DFT results

Experimentally, Ta2O5 (β) has a formation enthalpy of -489 kcal/mol (powder, 298.15 K, combustion bomb calorimetry). When Ta2O5 (space group Cm, No. 8) is calculated with r²SCAN+D3(BJ)-ATM (remark: doubtful: it includes the strain energy of another functional's geometry), the E_f is -3.04 eV atom⁻¹.

When CuAu-type LiBi is calculated with GGA-PBEsol, the E_f is -0.40 eV atom⁻¹.

We ran r²SCAN on Cd3ZnTe2Se2 (space group Amm2, No. 38) and found that its E_f is -0.64 eV atom⁻¹.

We ran DFT-LDA on a two-dimensional structure of 1T-PtSe2 (layer number N = 1) (remark: doubtful: it includes the strain energy of another functional's geometry) and found that its E_f is -0.31 eV atom⁻¹.

We ran GGA-PBE on InTaO2S2 (space group Cmmm) and found that its E_f is -1.37 eV atom⁻¹.

When Hf2Ti2C3N (space group R-3m, No. 166) is calculated with GGA-PBEsol, the E_f is -1.19 eV atom⁻¹.

When TiSiN2O (space group Cc, No. 9) is calculated with optB86b-vdW, the E_f is -1.81 eV atom⁻¹.

When Li2BaGa2 (space group I4/mmm, No. 139) is calculated with GGA-PBEsol, the E_f is -0.29 eV atom⁻¹.

When PtCuAl2 (space group P21, No. 4) is calculated with AM05 (remark: doubtful: it includes the strain energy of another functional's geometry), the E_f is -0.60 eV atom⁻¹.

When In4GaSb5 (space group R3m, No. 160) is calculated with PET-OMAD-S (machine-learned potential), the E_f is -0.07 eV atom⁻¹.

We ran PBE+D3 on SiGe2N4 (space group P21/m) (remark: doubtful: it includes the strain energy of another functional's geometry) and found that its E_f is -0.43 eV atom⁻¹.

When Lu2Si2O7 (space group C2/m, No. 12) is calculated with GGA-PBE, the E_f is -3.29 eV atom⁻¹.